First-principles data

[the study of adsorption in HSE06 (starting from r2SCAN+rVV10's structures)] AgCdGaTe3 (No. 8), (010) surface plane: energy of oxygen adsorption with the Heyd–Scuseria–Ernzerhof (HSE06) functional = 1.77 eV, energy of sulfur adsorption with the Heyd–Scuseria–Ernzerhof (HSE06) functional = 0.56 eV, difference in adsorption energies (O minus S) at the HSE06 level = 1.22 eV
[the study of adsorption in HSE06 (starting from r2SCAN's structures)] Pd5S2 (C2/c), (100) surface, slab: large: energy of oxygen adsorption with the Heyd–Scuseria–Ernzerhof (HSE06) functional = 1.86 eV
[the study of adsorption in HSE06 (starting from r2SCAN+rVV10's structures)] BaGa2Te2Se2 (No. 66), (011) surface plane: energy of oxygen adsorption with the Heyd–Scuseria–Ernzerhof (HSE06) functional = 1.27 eV, energy of sulfur adsorption with the Heyd–Scuseria–Ernzerhof (HSE06) functional = 0.02 eV, difference in adsorption energies (O minus S) at the HSE06 level = 1.25 eV
[the study of adsorption in HSE06 (starting from r2SCAN+rVV10's structures)] rock-salt PbSe (No. 225), (110) surface plane: energy of oxygen adsorption with the Heyd–Scuseria–Ernzerhof (HSE06) functional = 2.25 eV, energy of sulfur adsorption with the Heyd–Scuseria–Ernzerhof (HSE06) functional = 1.03 eV, difference in adsorption energies (O minus S) at the HSE06 level = 1.22 eV
[the study of adsorption in HSE06 (starting from r2SCAN's structures)] MgBe2P2 (P-3m1), (0001) surface: energy of oxygen adsorption with the Heyd–Scuseria–Ernzerhof (HSE06) functional = 0.71 eV, energy of sulfur adsorption with the Heyd–Scuseria–Ernzerhof (HSE06) functional = 0.08 eV, difference in adsorption energies (O minus S) at the HSE06 level = 0.63 eV
[the study of adsorption in HSE06 (starting from r2SCAN's structures)] AgPS (No. 62), (100) surface plane: energy of oxygen adsorption with the Heyd–Scuseria–Ernzerhof (HSE06) functional = 0.91 eV, energy of sulfur adsorption with the Heyd–Scuseria–Ernzerhof (HSE06) functional = 0.71 eV, difference in adsorption energies (O minus S) at the HSE06 level = 0.20 eV
[the study of adsorption in HSE06 (starting from r2SCAN's structures)] V4W3 (I4/mmm), (110) surface: energy of oxygen adsorption with the Heyd–Scuseria–Ernzerhof (HSE06) functional = -2.455 eV
[the study of adsorption in HSE06 (starting from r2SCAN's structures)] ZnNiGe2O6 (No. 15), (010) surface plane, slab: large: energy of oxygen adsorption with the Heyd–Scuseria–Ernzerhof (HSE06) functional = 4.34 eV
[the study of adsorption in HSE06 (starting from r2SCAN's structures)] Ti4GaN2 (No. 63), (130) surface plane: energy of oxygen adsorption with the Heyd–Scuseria–Ernzerhof (HSE06) functional = -2.501 eV
[the study of adsorption in HSE06 (starting from r2SCAN's structures)] Al5As3S3 (Pmm2), (110) surface: energy of oxygen adsorption with the Heyd–Scuseria–Ernzerhof (HSE06) functional = -2.44 eV, energy of sulfur adsorption with the Heyd–Scuseria–Ernzerhof (HSE06) functional = -2.24 eV, difference in adsorption energies (O minus S) at the HSE06 level = -0.20 eV
[the study of adsorption in HSE06 (starting from r2SCAN+rVV10's structures)] Cd3ZnTe4 (No. 121), (102) surface plane: energy of oxygen adsorption with the Heyd–Scuseria–Ernzerhof (HSE06) functional = 2.10 eV, energy of sulfur adsorption with the Heyd–Scuseria–Ernzerhof (HSE06) functional = 0.79 eV, difference in adsorption energies (O minus S) at the HSE06 level = 1.31 eV
[the study of adsorption in HSE06 (starting from r2SCAN's structures)] YCoB4 (No. 55), (041) surface plane: energy of oxygen adsorption with the Heyd–Scuseria–Ernzerhof (HSE06) functional = -1.43 eV, energy of sulfur adsorption with the Heyd–Scuseria–Ernzerhof (HSE06) functional = -1.95 eV, difference in adsorption energies (O minus S) at the HSE06 level = 0.53 eV